First-principles data

PBE predicts that Mg7MnAs4 (P-42m) (at 1 gigapascals) has a volume of 22.6 Å3/atom.